PBE0-D3(BJ)//ωB97X-D3(BJ) gives the gas-phase electron-impact dissociative ionization C2HF + e⁻ → F⁺ + C2H + 2e⁻ (parent molecule: fluoroacetylene) a thermochemical threshold energy at 0 K of 23.08 eV. r2SCAN+rVV10 gives a ferroelectric o-phase (Pca21) Hf0.5Zr0.5O2 (001) layer between two grounded Zr (0001) contacts (8 cation planes thick, ordered alloy, hcp Zr strained to fit the film, abrupt single-domain model, polarization counted from cubic fluorite, at the interface that the polarization points away from) (remark: not checked against measurements; the electrode is strained by up to 6.6%; an electrode reconstructed) an areal density of contacts from the film's O to the electrode's Zr of 25.2 per nm², a shortest length of contacts from the film's O to the electrode's Zr of 2.14 Å, a mean length of contacts from the film's O to the electrode's Zr of 2.30 Å, an areal density of contacts from the film's Hf to the electrode's Zr of 13.9 per nm², a shortest length of contacts from the film's Hf to the electrode's Zr of 3.06 Å and a mean length of contacts from the film's Hf to the electrode's Zr of 3.44 Å. HSE06 ΔSCF on r2SCAN+rVV10 geometries gives a C atom (in C5H13AlO; bonded to 3 H and Al; one of 2 alike) of reacted AlMe2(OiPr) (turned into C5H13AlFO (with F from the slab, on Si)) on Si(100)-(2×1), with one F on each dimer atom (coverage 0.85 per nm²) (remark: not checked against measurements; other products may be lower) a core-level C 1s binding-energy shift (relative to C bonded to 3 H and Al in gaseous AlMe2(OiPr)) of -0.74 eV. rev-vdW-DF2 predicts that the band of the antisymmetric deformation of CH3 bonded to Si (4 modes per cell) at the reacting site after the step O-H* + O-SiMe2(NMe2)* → (O)2SiMe2* + HNMe2 (earlier: SiMe2(NMe2)2 binds at O-H and loses NMe2 as HNMe2) on amorphous SiO2 surface model (OH coverage = 4.1 nm⁻²) (A_cell = 1.5 nm²) (remark: not checked against measurements; one small patch, and a learned potential made the glass; the product may have lower forms) has an infrared intensity (per cell, field normal to the surface) of 4.2 km/mol. DFT-PBEsol gives a (001)-stacked superlattice of perovskite-structured SrTiO3 and SrSnO3 (P1 phase, 1/1 stacking of cation planes, no applied stress) (remark: not checked against measurements; its symmetry isn't settled) a lowest zone-center optical phonon (40-atom cell, no LO-TO splitting) of 14 cm-1 and a highest zone-center optical phonon (40-atom cell, no LO-TO splitting) of 779 cm-1. harmonic transition-state theory on optB88-vdW//rev-vdW-DF2 predicts that the reaction CH3CH2OH* + F* → CH3CH2O* + HF* on Mo(110) precovered with 10.7 F per nm² (1.12 nm² cell) (remark: the same calculation in rev-vdW-DF2 missed its lab check on clean surfaces' barriers; the layer rearranges into a higher form than its reference, and a lower one may exist; the layer has a lower arrangement that the search missed) has a log10 of the forward rate constant in s⁻¹ (200 °C, per site at unit coverages) of 4.9, a log10 of the forward rate constant in s⁻¹ (300 °C, per site at unit coverages) of 6.5 and a log10 of the forward rate constant in s⁻¹ (400 °C, per site at unit coverages) of 7.6. rev-vdW-DF2 gives CH3Cl(ads) → CH3(ads) + Cl(ads) on Al-terminated θ-phase CuAl2(001) a C-Cl distance in the transition state (breaking bond) of 2.39 Å, a magnitude of the transition state's imaginary frequency (rigid slab) of 264 cm-1, a net Bader charge on the adsorbate in the transition state of -0.59 e and a zero-point correction to the forward barrier of -0.11 eV. r2SCAN+rVV10 predicts that polar orthorhombic HfO2 (space group Pca2₁) (ε_biax = +3%, (101) film, monodomain, axes: 1 long, 3 along P (P = 0 in fluorite)) (remark: not checked against measurements) has an elastic constant C11 of 250 GPa, an elastic constant C22 of 387 GPa, an elastic constant C33 of 377 GPa, an elastic constant C23 of 101 GPa, an elastic constant C13 of 53 GPa and an elastic constant C12 of 63 GPa. hybrid DFT (HSE06) predicts that a V_Mo substitution paired with a neighbouring S vacancy in unsupported monolayer 2H-MoS2 (remark: not checked against measurements) has a binding energy (positive if they attract) (between neutral defects) of 0.43 eV. r2SCAN-D4//PBE0-D3(BJ) predicts that the gas-phase reaction Nb(NMe2)5 + SiH4 → NbH(NMe2)4 + SiH3(NMe2) (remark: not checked against measurements) has a reaction enthalpy at 298 K of 27.2 kJ/mol. ωB97X-D3(BJ) predicts that gaseous GeMe3(NEt2) (name: (diethylamino)trimethylgermane) has a Hirshfeld charge on the Ge atom of 0.43 e, a Hirshfeld charge on each methyl ligand of -0.09 e and a Hirshfeld charge on the diethylamido ligand of -0.15 e. HSE06 ΔSCF on r2SCAN geometries predicts that a defect pair of a nitrogen monovacancy and a tin atom occupying a gallium lattice site (VN–SnGa) in wurtzite GaN (charge +2, atom: Sn with 3 N at 2.10 to 2.11 Å, part of the defect) (remark: such values missed their lab check, which had only other elements) has a core-level Sn 3d binding-energy shift (relative to Sn on Ga's site at charge +1) of 0.00 eV. DFT (r2SCAN) gives an interstitial O2 molecule in amorphous In-Ga-Zn oxide (In:Ga:Zn = 2:3:1) (void-adjacent site where it sits as triplet O2 in charge state 0, neither O bonded to a metal, E_F at the CBM, relative to O2 gas) (remark: a learned potential made the glass; not checked against measurements, and a related check on crystals missed; without dispersion; one site in one model) a formation energy (charge 0) of 0.74 eV, a formation energy (charge -1) of 0.58 eV and a formation energy (charge -2) of -0.46 eV. B2GP-PLYP-D3(BJ)//ωB97X-D3(BJ) gives dissociative ionization of gas-phase CHClI2 by electron impact to give CHClI⁺ + I + 2e⁻ (remark: this method's mean absolute error is over its lab check's limit) a thermochemical threshold energy at 0 K of 9.82 eV. r2SCAN-D4//ωB97X-D3(BJ) gives the reactant complex of the gas-phase oxidative addition Rh(acac)(CO) + SiH2Cl2 → RhH(SiHCl2)(acac)(CO) (singlet; acac: acetylacetonate) (remark: not checked against measurements) an enthalpy at 298 K relative to the separated reactants of -85.1 kJ/mol. scalar-relativistic LDA predicts that an isolated pair of neutral Ne and Ti atoms (lowest electronic state found, spin-unrestricted) (remark: unlike r2SCAN's) has a net number of unpaired spins (0.125 Å apart) of 0.00, a net number of unpaired spins (0.15 Å apart) of 0.00 and a net number of unpaired spins (1.8 Å apart) of 2. LAK on r2SCAN geometries gives an In atom (neighbours O at 2.06, 2.09, 2.10, 2.14 and 2.22 Å; nearest metal Ga at 3.13 Å; 2.52 Å from the defect) at interstitial H (charge 0; as H on metal; nearest metals Ga at 2.1 Å, Ga at 2.5 Å, In at 2.5 Å, Ga at 2.6 Å and Ga at 3.1 Å) in amorphous InGaO_x (In/Ga = 1/2) (remark: a learned potential made the glass; this form is never the stable one in HSE06) a net s spin on the atom (in its PAW sphere) of -0.004 electrons, a net p spin on the atom (in its PAW sphere) of -0.004 electrons and a net d spin on the atom (in its PAW sphere) of 0.001 electrons. HSE06 ΔSCF on r2SCAN geometries gives a defect pair of a hydrogen interstitial and a carbon atom occupying a nitrogen lattice site (H_i–C_N) in beta-Si3N4 (charge 0, on the N site with 3 Si at 1.73 to 1.74 Å, atom: C with 1 H at 1.11 Å and 3 Si at 1.82 Å, part of the defect) (remark: such values missed their lab check) a core-level C 1s binding-energy shift (relative to C on Si's site at charge 0) of -6.44 eV. optB88-vdW//rev-vdW-DF2 gives surface-bound CHOH on silicon-terminated tetragonal MoSi2(112) (remark: the same calculation in rev-vdW-DF2 missed its lab check; the surface itself rearranges) a formation energy (against CH4(g), H2O(g) and H2(g)) of 1.34 eV. DFT (r2SCAN) predicts that a germanium atom occupying a zirconium lattice site (GeZr) in monoclinic ZrO2 (minimum-energy configuration at every charge state) (remark: not checked against measurements) has a lowest principal value of the elastic dipole (positive if it expands the crystal) (charge -2, Fermi level at the valence band top) of 7.4 eV, a middle principal value of the elastic dipole (positive if it expands the crystal) (charge -2, Fermi level at the valence band top) of 9.1 eV and a highest principal value of the elastic dipole (positive if it expands the crystal) (charge -2, Fermi level at the valence band top) of 17.9 eV. ωB97M-V//ωB97X-D3(BJ) gives the gas-phase dissociative electron attachment e⁻ + Rh(acac)(C4H6) → Rh(C4H6) + acac⁻ (acac: acetylacetonato, ligand: butadiene) (remark: not checked against measurements) a thermochemical threshold energy at 0 K of 1.52 eV. hybrid DFT (HSE06) predicts that an O vacancy near the interface of SiO2 on Si(111) (2.2 Å into the amorphous SiO2 from interface 2, at a site bonded to 2 Si) (remark: one site in one model) has a net spin moment (charge state +1) of 1 μB, a shortest distance across the vacancy, Si-Si (charge state +1) of 4.94 Å and a largest Hirshfeld spin of one atom, on Si (charge state +1) of 0.64 μB. transition-state theory on CCSD(T)//PBE0-D3(BJ) predicts that the gas-phase reaction AlH2(tBu) → AlH3 + Me2C=CH2 (remark: not checked against measurements) has a log10 of the high-pressure rate constant in s⁻¹ (200 °C) of -1.2, a log10 of the high-pressure rate constant in s⁻¹ (300 °C) of 1.2 and a log10 of the high-pressure rate constant in s⁻¹ (400 °C) of 3.0. DFT (r2SCAN) predicts that hcp Ru(10-10) with one adsorbed Si atom per cell (cut with its top layer 0.78 Å above the next, 92 Å² surface cell) (remark: not checked against measurements) has a fraction of reflected electrons that keep their in-plane wavevector of 0.68 and a fraction of electrons reflected into another band of 0.57.